Computed values

With GGA-PBEsol, we obtain for MgCdIn4O8 [F-43m] a me* of 0.20 m0. With GGA-PBEsol, we obtain for an ultrathin sheet of hafnium platinum sulfide (HfPtS₄) [P2/m, No. 10] (1-layer-thick film) (remark: doubtful: the cell's symmetry or starting geometry may have kept it from a lower structure) a me* of 0.36 m0.